DFT results

Within rev-vdW-DF2, an ordered monolayer of the sulfonic acid C8H18O3S (R-SO3H → RSO3* + H*, R = octyl, H* on a surface anion) on bare rutile SnO2(110) (2.33 molecules per nm², 1 per cell) (remark: this kind of calculation missed its lab check; sensitive to the slab's thickness; such changes were mostly too negative) is found to have a WF shift vs. uncoated substrate (flat-band vacuum-level step) of -1.21 eV.